Calculated properties

r2SCAN run on Zr7SnNb2C4N6 (Cm), intermediate pair finished: near-Fermi-level density of states (DOS, window half-width ≈ 0.4 eV) = 0.243 states/eV per atom
r2SCAN run on YFe6Ga6 (Immm), point defect Y(Fe)[0] (site 1 of 2), 26 atoms/cell finished: near-Fermi-level density of states (DOS, window half-width ≈ 0.4 eV) = 0.533 states/eV per atom, degree of spin polarisation around EF = -20.40 %, total spin magnetic moment of the cell = 23.21 μ_B, largest on-site spin moment = 2.716 μ_B
OFR2 run on VNi3Se4 (P-43m), point defect Ni(V)[0], 32 atoms/cell finished: near-Fermi-level density of states (DOS, window half-width ≈ 0.4 eV) = 0.872 states/eV per atom
optB88-vdW run on LaIr4Se8 (R-3m) finished: near-Fermi-level density of states (DOS, window half-width ≈ 0.4 eV) = 0.451 states/eV per atom
HSE06 run on Pd2CuAs (Fm-3m), Au substituting for Cu, 1 in 8 finished: near-Fermi-level density of states (DOS, window half-width ≈ 0.4 eV) = 0.316 states/eV per atom
GFN1-xTB (tight binding) run on Ge6Si5C3 (Cm), point defect V(Ge)[0] (site 6 of 6), 28 atoms/cell finished: near-Fermi-level density of states (DOS, window half-width ≈ 0.4 eV) = 0.205 states/eV per atom
r2SCAN run on Sc14Hf14Ir19Pd2 (P-1), middle pair finished: near-Fermi-level density of states (DOS, window half-width ≈ 0.4 eV) = 0.341 states/eV per atom
r2SCAN run on CuO (P42/mmc) finished: near-Fermi-level density of states (DOS, window half-width ≈ 0.4 eV) = 0.567 states/eV per atom
rev-vdW-DF2 run on Zr5CoPb3 (P63/mcm), point defect Al(Co), 1 of 4 replaced finished: near-Fermi-level density of states (DOS, window half-width ≈ 0.4 eV) = 0.844 states/eV per atom
LDA run on Sc2Cu4Ni2Ge (C2/m) finished: near-Fermi-level density of states (DOS, window half-width ≈ 0.4 eV) = 0.521 states/eV per atom
HSE06 run on InAl5 (P4/mmm), point defect V(Al)[0] (site 3 of 3), 54 atoms/cell (remark: doubtful) finished: near-Fermi-level density of states (DOS, window half-width ≈ 0.4 eV) = 0.324 states/eV per atom
HSE06 run on MoPt2Cu (P4/mmm), point defect Re(Mo), 1 of 8 replaced finished: near-Fermi-level density of states (DOS, window half-width ≈ 0.4 eV) = 0.416 states/eV per atom